Simulation summary

r²SCAN gives K3V5O14 (P31m) a net magnetic moment μ of 0.0 μB/atom. r²SCAN gives Na4Tl4Al6Si6O24BrF (R3) a net magnetic moment μ of 0.0 μB/atom. r2SCAN+rVV10 gives Br2Ca2O4SiSn (P-1) a net magnetic moment μ of 0.0 μB/atom. r²SCAN gives GeMgN2 (Pca21) a net magnetic moment μ of 0.0 μB/atom. r²SCAN predicts that B2Ta3W4 (Cmmm) has a net magnetic moment μ of 0.0 μB/atom. HSE06 gives LaO12Y7 (C2/c) a net magnetic moment μ of 0.0 μB/atom. r²SCAN gives HMo4N2 (P-3m1) a net magnetic moment μ of 0.0 μB/atom. PBEsol gives LiSb3Te2 (P-3m1) a net magnetic moment μ of 0.0 μB/atom. PBEsol predicts that B2InIr5Lu2 (P4/mbm) has a net magnetic moment μ of 0.0 μB/atom. r2SCAN+rVV10 gives HgRb2SiTe4 (C2) a net magnetic moment μ of 0.0 μB/atom. r²SCAN gives Fe2HNi (P-3m1) a net magnetic moment μ of 1.5 μB/atom. r²SCAN predicts that half-Heusler TiNiPb (F-43m) has a net magnetic moment μ of 0.0 μB/atom. r2SCAN+U predicts that CrF6Ga (Imma) has a net magnetic moment μ of 0.0 μB/atom. r²SCAN predicts that BPd3 (Pnma) has a net magnetic moment μ of 0.0 μB/atom. r²SCAN gives Al6Ga4GeO20Pb3 (C2/m) a net magnetic moment μ of 0.0 μB/atom. r²SCAN gives In3O6Sn (Cmc21) a net magnetic moment μ of 0.0 μB/atom. r2SCAN+rVV10 gives GeNaTe2 (P2/c) a net magnetic moment μ of 0.0 μB/atom. r²SCAN gives Al2CuNaTe4 (I-4) a net magnetic moment μ of 0.0 μB/atom. r2SCAN+rVV10 predicts that F3N (R3c) has a net magnetic moment μ of 0.0 μB/atom. r2SCAN+rVV10 predicts that NbS4Ti (P2/m) has a net magnetic moment μ of 0.0 μB/atom. r²SCAN predicts that CsGaBr4 (Pna21) has a net magnetic moment μ of 0.0 μB/atom. r2SCAN+rVV10 predicts that Al3CsTe5 (P21/c) has a net magnetic moment μ of 0.0 μB/atom. r²SCAN predicts that CoHf2Nb5 (P4/mmm) has a net magnetic moment μ of 0.1 μB/atom. r2SCAN+rVV10 predicts that B4N4Zn (P-3m1) has a net magnetic moment μ of 0.0 μB/atom. r²SCAN predicts that Mg5S4Se (I4/mmm) has a net magnetic moment μ of 0.0 μB/atom. r2SCANh gives KNbO2 (P63/mmc) a net magnetic moment μ of 0.0 μB/atom. r2SCAN+rVV10 gives LiTi2Te4 (P-3m1) (remark: the magnetic order is undecided) a net magnetic moment μ of 0.1 μB/atom. r²SCAN predicts that NaPO3 (P21/c) has a net magnetic moment μ of 0.0 μB/atom. r2SCAN+rVV10 gives Br2F8LiMo2NaO2 (P-1) a net magnetic moment μ of 0.0 μB/atom. r²SCAN gives Be2CuGaSe4 (I-42m) a net magnetic moment μ of 0.0 μB/atom. r2SCAN+rVV10 predicts that AgKTe (P63/mmc) has a net magnetic moment μ of 0.0 μB/atom. r2SCAN+U predicts that CrCuO4 (Cmcm) has a net magnetic moment μ of 0.0 μB/atom.